First-principles data

Compound	Functional	Remark	Bond dissociation energy at 0 K [eV]
dissociation of gaseous Si(OH) into Si and OH	CCSD(T)//ωB97X-D3(BJ)	not checked against measurements	5.02